PBE0-D3(BJ) gives the gas-phase reaction Ge(iPrCp)2 → Ge(iPrCp) + iPrCp a r_min(Ge–C), leaving ligand, reactant of 2.315 Å, a longest Ge–C distance to the leaving group in the reactant of 2.757 Å, an overall Wiberg-Mayer bond order between the leaving ligand and the rest of the complex of 1.05, a sum of Bader atomic charges over the leaving ligand in the reactant of -0.44 e and a non-ZPE-corrected dissociation energy to fragments in their unrelaxed geometries of 309 kJ mol⁻¹.
harmonic transition-state theory on r2SCAN+rVV10//rev-vdW-DF2 gives the reaction Co(iPr-amd)2* → Co(CH3CH(CH3)NC(CH2)NCH(CH3)CH3)(iPr-amd)* + H* on Si-terminated CoSi2(111) precovered with 5.4 Cl per nm² (1.49 nm² cell, iPr-amd: N,N'-diisopropylacetamidinate) (remark: the same calculation in rev-vdW-DF2 missed its lab check on clean surfaces' barriers; includes a transfer of charge that depends on the cell, and is probably overstated; may be too fast, as any rise to the separated fragments isn't counted; may be bound too weakly, as this method favours another spin) a base-10 logarithm of the forward reaction rate constant in s⁻¹ at 200 °C of -1.3, a base-10 logarithm of the forward reaction rate constant in s⁻¹ at 300 °C of 1.0 and a base-10 logarithm of the forward reaction rate constant in s⁻¹ at 400 °C of 2.6.
r2SCAN ΔSCF on r2SCAN+rVV10 geometries gives a Si atom (in SiH; bonded to H, and to 3 Ir of the surface) of the adsorbed product of the step SiH2Cl* → SiH2* + Cl* (earlier: SiH2Cl2 dissociates at its bond to Cl) on Ir(111) (clean surface) (coverage 0.98 per nm²) (remark: its lab check passed, but had no case like this; one H had left the Si atom beforehand, which the equation doesn't show; the product may have lower forms) an E_B(Si 2p3/2) (E_F = 0, calibrated to one experimental line) of 99.50 eV.
DD-PBE0 on HSE06 geometries predicts that interstitial Zr in diamond cubic Si (space group Fd-3m) (charge +2, spin 1, about C3v symmetry, nucleus: Si with 4 Si at 2.35 Å, 6.12 Å from the atom with the most spin, mean of 6 alike) (remark: the isotropic part lacks core polarization) has a Si-29 contact hyperfine constant of -3.83 MHz and a silicon-29 dipolar hyperfine coupling constant (A∥ − A_iso)/2 of -0.41 MHz.
HSE06 on r2SCAN geometries gives an In atom (bonded to 4 O and 1 H; to 4 O without the defect; 1.89 Å from the defect) at an O vacancy holding two H (charge 0; as two H on metals; the missing O was bonded to 1 In, 1 Ga and 1 Zn; nearest metals Zn at 2.6 Å, In at 2.6 Å, Ga at 2.7 Å, Zn at 2.9 Å and Zn at 3.2 Å) in amorphous InGaZnO4 of low density (5.53 g/cm³) (remark: such values missed their lab check, which had only other elements; a learned potential made the glass) a ¹¹⁵In NQCC (C_Q) of -244 MHz.
DFT-PBEsol gives Zr5Sb4 (space group P63/mcm, No. 193) (r2SCAN structure) a specific Sharvin conductance, (0001) plane of 0.487 ×10¹⁵ S/m², a specific Sharvin conductance, (10-10) plane of 0.303 ×10¹⁵ S/m², a specific Sharvin conductance, (11-20) plane of 0.307 ×10¹⁵ S/m² and a specific Sharvin conductance, (10-11) plane of 0.442 ×10¹⁵ S/m².
scalar-relativistic r2SCAN gives an isolated neutral Ca–Ti atom pair (lowest electronic state found, relative to the separate atoms) (remark: not checked against measurements; r2SCAN's free Ti atom has a configuration that isn't the lowest in CCSD(T)) a two-body interaction energy at 1.4 Å separation of 14.97 eV, a two-body interaction energy at 1.5 Å separation of 9.681 eV, a two-body interaction energy at 1.6 Å separation of 6.244 eV, a two-body interaction energy at 1.8 Å separation of 2.435 eV, a two-body interaction energy at 2 Å separation of 0.777 eV and a two-body interaction energy at 2.2 Å separation of -0.013 eV.
RPBE//rev-vdW-DF2 predicts that SiF2N(CH3)2* → SiFN(CH3)2* + F* on the Si-terminated (10-11) surface of hexagonal MoSi2 (remark: not checked against measurements) has a surface reaction energy ΔE, each adsorbate in its own cell of 0.10 eV.
r2SCAN+rVV10 gives a surface O atom (bonded to H and Si, and to Al of the adsorbate; donating an H bond to O; 0.1 Å below the adsorbate-free surface's top heavy atom) beside intact adsorbed AlMe2Cl on hydroxylated α-quartz SiO2(0001) (9.7 geminal OH/nm²) (coverage 0.70 per nm²) a length of the O–H bond of 1.01 Å, a length of the O–Si bond of 1.65 Å, an oxygen–aluminum bond distance to the adsorbate of 1.95 Å and a H-to-acceptor separation in the H bond donated to oxygen of 1.57 Å.
r2SCAN+rVV10 gives PH3 on the 2×1 reconstructed Ge(100) surface terminated by one Cl per dimer atom (coverage 0.78 per nm², intact) a deformation energy of the substrate of 0.00 eV, an E(adsorbate in adsorbed geometry) − E(relaxed free adsorbate) of 0.00 eV, an interaction energy between the distorted adsorbate and distorted surface of -0.15 eV, a nonlocal dispersion contribution to the adsorption energy of -0.10 eV, an adsorption-induced change in zero-point energy of 0.03 eV and a largest harmonic wavenumber of the adsorbed species of 2408 cm-1.
hybrid DFT (HSE06) predicts that a vacancy of O in HfZrO4 (space group Pc) (on the O site with 2 Hf + 2 Zr neighbours at a mean 2.19 Å, net spin 1 μB at charge -1 and 0 μB at charge -2) (remark: the host also self-traps holes; such energies were too low in their lab check) has a vertical emission energy for radiative hole capture at charge state -2 of 4.52 eV.
r2SCAN with half a core hole gives an O atom (of a hydroxyl; neighbours Ga at 1.87 Å (which has 4 O), Ga at 1.94 Å (6 O); H at 1.007 Å; 1.01 Å from the defect) at interstitial H (charge +1; as a hydroxyl; nearest metals Ga at 2.3 Å, In at 2.4 Å, Ga at 2.5 Å, Ga at 2.8 Å and In at 3.0 Å) in amorphous In-Ga-Zn oxide (In:Ga:Zn = 2:1:1) (1 eV broadening, energy scale calibrated to ZnO's measured peak) (remark: such values missed their lab check; a learned potential made the glass) an O K-edge absorption onset at a cross section of 0.25 Mb of 534.31 eV, an O K-edge XAS intensity-weighted average energy (IWAE, 528–548 eV) of 540.95 eV and an E_peak of the O K-edge absorption (single peak) of 541.8 eV.
r2SCAN+rVV10 gives PH3 adsorbed on the clean NiAl(110) surface (coverage 1.08 per nm², intact) a net charge of the adsorbed species by Bader partitioning of 0.10 e and a change in work function on adsorption (ΔΦ) of -0.70 eV.
r2SCAN-D4//ωB97X-D3(BJ) predicts that the gas-phase dissociative electron attachment e⁻ + RuMe → Ru⁻ + CH3 (remark: not checked against measurements; an atom's spin-orbit lowering may be too small) has a reaction threshold energy from thermochemistry at 0 K of 1.39 eV.
B2GP-PLYP-D3(BJ)//ωB97X-D3(BJ) predicts that H⁻ formation via the gas-phase ion-pair process TeH + e → H⁻ + Te⁺ + e (remark: not checked against measurements) has a reaction threshold energy from thermochemistry at 0 K of 11.02 eV.
scalar-relativistic ωB97M-V predicts that an isolated neutral Nb–Ba atom pair (lowest electronic state found, relative to the separate atoms) (remark: not checked against measurements) has a two-body interaction energy at 2.4 Å separation of -0.350 eV and a two-body interaction energy at 2.6 Å separation of -0.825 eV.
rev-vdW-DF2 gives CH2F2 adsorbed on Ru(0001) precovered with 1 ML H in fcc hollows (coverage 0.99 per nm², intact) (remark: not checked against measurements) an adsorption energy (negative if bound) of -0.18 eV.
rev-vdW-DF2 gives the loss of one H atom from adsorbed CH3C(O)NCH to the Co(0001) surface, leaving CH3C(O)NC* and H* (remark: not checked against measurements) a surface reaction energy ΔE, each adsorbate in its own cell of -0.28 eV.
scalar-relativistic LDA gives an isolated neutral N–O atom pair (lowest electronic state found, relative to the separate atoms) (remark: not checked against measurements) a two-body interaction energy at 0.05 Å separation of 11573.0 eV, a two-body interaction energy at 0.07 Å separation of 7403.9 eV, a two-body interaction energy at 0.1 Å separation of 4432.5 eV, a two-body interaction energy at 0.125 Å separation of 3116.9 eV, a two-body interaction energy at 0.15 Å separation of 2284.8 eV and a two-body interaction energy at 0.2 Å separation of 1340.5 eV.
DFT-PBEsol predicts that rutile TiO2 ((110) film strained 25% of the way to the lattice of SnO2, space group Ima2, the ideal rutile cell's axes a ≤ b) (remark: not checked against measurements; functionals disagree on whether it's polar; undoped rutile TiO2 comes out much too soft) has a mean polar off-centring of titanium along the a axis of 0.000 Å, an average polar shift of Ti in the b direction of 0.000 Å and an avg. Ti polar shift ∥ c of 0.108 Å.
DFT (r2SCAN) gives polar orthorhombic (Pca21) HfO2 with Nb on 3.12% of the cation sites and N on 1.56% of the anion sites (stress-free, one quasi-random Hf31NbO63N cell) (remark: not checked against measurements) an orientationally averaged ε_∞ of 4.81.
DFT (r2SCAN) predicts that S substituting for Co at the coincidence interface of B20 CoSi(001) with Ta-terminated WC-type TaN(0001) (one solute atom per 1.54 nm², matched at 8:21 surface cells, rotated by 0°, TaN strained by -0.5% and -1.5%) (remark: not checked against measurements; an idealized interface, with no sites tried inside the TaN; the host has moments that may be an artifact; the interface was relaxed in a higher electronic state; a lower, rearranged form on a fracture surface isn't counted; the conductor would break within itself first) has a surface segregation energy from a substitutional site in bulk CoSi to the TaN fracture surface (negative if favorable) of -8.10 eV.
BEEF-vdW on rev-vdW-DF2 geometries predicts that an ordered monolayer of the thiol C11H22S (R-SH → RS* + H*, R = undec-10-enyl, H* on a surface anion) on bare monoclinic HfO2(-111) (4.58 molecules per nm², 2 per cell) (remark: not checked against measurements; protons moved, so the layer isn't quite the equation's product) has a ΔE_rxn per molecule (vs uncoated surface + gas, negative if favourable) of -1.17 eV.
optB88-vdW//rev-vdW-DF2 predicts that the reaction Ta((CH3)3CN)(N(CH3)2)(NH3)* → Ta((CH3)3CN)(NH3)* + N(CH3)2* on N-terminated ε-TaN(10-11) (remark: this method puts whole depositions too far uphill) has a surface reaction energy ΔE, each adsorbate in its own cell of 0.26 eV.
r2SCAN+rVV10//rev-vdW-DF2 gives the loss of one I atom from adsorbed MoOI3 to the Mo(321) surface, leaving MoOI2* and I* (remark: this method puts whole depositions too far uphill; a pose with a barely broken bond is lower; a bond is so stretched that an adsorbate may be little more than its pieces) a surface reaction energy ΔE, each adsorbate in its own cell of -1.02 eV.
ωB97M-V/SMD//B3LYP-D4 with no outer waters predicts that the [As(C2H4NO2)(OH)5]⁻ anion in water (octahedral, singlet, ligand bound by 1 amine N; ligand, in any protonation state: glycinate) has an As–N(amino) WBI of 0.41, a minimum arsenic–hydroxide Wiberg bond index of 0.61 and a greatest Wiberg bond index from As to a hydroxido ligand of 0.66.
DD-PBE0 predicts that an interstitial O2 molecule in a-InZnO with In:Zn = 5:1 (at a site beside a void where it rests at charge 0 as a triplet O2 molecule, with O bonded to In at 2.64 Å, and O bonded to In at 2.47 Å) (remark: a learned potential made the glass; not checked against measurements, and a related check on crystals missed; one site in one model; includes a lasting rearrangement of the glass) has an effective U of the defect of 0.67 eV.
HISS predicts that oxygen vacancy (V_O) in amorphous indium gallium zinc oxide with In:Ga:Zn = 4:2:3 (168-atom sample no. 5) (remark: a learned potential made the glass; not checked against measurements) has a +2/0 transition level depth below the conduction band edge, from the global-minimum site of each charge state of -0.01 eV.
DFT (r2SCAN) gives a Zn atom (bonded to 4 O; 2.28 Å from the defect) at an O vacancy (charge 0; the missing O was bonded to 2 In and 2 Zn; nearest metals Zn at 1.7 Å, In at 2.0 Å, Zn at 2.3 Å, In at 2.5 Å and In at 3.2 Å) in amorphous In-Ga-Zn-O (In:Ga:Zn = 3:1:2) (remark: such values missed their lab check; a learned potential made the glass; it may ionize in a larger cell) a QCC C_Q for Zn-67 of 27.1 MHz and an asymmetry η_Q of the quadrupole coupling tensor of 0.54.
unimolecular rate theory on PBE0-D3(BJ) predicts that gaseous AlH2(CH3O) (10 Pa in 100 Pa of N2) (remark: the same calculation in ωB97M-V missed its lab check on main-group rates) has a log10 of the total rate of unimolecular breakdown in one step, in s⁻¹, at 100 °C of -15.6, a log10 of the total rate of unimolecular breakdown in one step, in s⁻¹, at 200 °C of -9.1, a log10 of the total rate of unimolecular breakdown in one step, in s⁻¹, at 300 °C of -5.0, a log10 of the total rate of unimolecular breakdown in one step, in s⁻¹, at 400 °C of -2.3 and a T(k_tot = 0.01 s⁻¹) for one-step unimolecular decomposition of 410 °C.
DFT (r2SCAN) predicts that a trivalent silicon defect bonded to three carbon atoms near the interface of SiO2 on the polar faces of 4H-SiC (0.8 Å into the 4H-SiC from interface 1, the Si face, (0001), of 4H-SiC against SiO2, total charge 0, reaction: Si-H + HF → Si-F + H2) (remark: one path at one site in one model; not checked against measurements) has an initial-state energy E_IS referenced to the isolated neutral passivated dangling bond and HF(g) of -0.40 eV, an E_TS − [E(neutral passivated site) + E(HF, gas)] of 0.96 eV, a product-state energy referenced to the isolated neutral passivated defect and gaseous HF of -1.02 eV and a reaction energy for infinitely separated reactants and products of -1.09 eV.
dielectric-dependent r2SCAN hybrid on r2SCAN geometries gives the full screw dislocation in gallium arsenide (space group F-43m, No. 216) (Burgers vector 1/2⟨110⟩, line along ⟨110⟩, core structure: shuffle set, in the middle of a six-membered ring, dipole array with cores 20 Å apart) (remark: the same calculation in r2SCAN missed its lab check) a ΔE_core per unit dislocation length, referenced to the core configuration most stable in r2SCAN of 0.038 eV/Å.